Compound	Case	Theory	Remark	Relaxation energy in charge state -1, from the equilibrium geometry of charge state -2 [eV]	Huang-Rhys parameter for charge state -1, from the relaxed geometry of charge state -2
GaN	Li–Sc defect pair (Li_Ga–Sc_Ga), net magnetization 1 μB (q = -1), 0 μB (q = -2)	r2SCAN	from an extrapolated curve; such values missed their lab check	0.29	6.8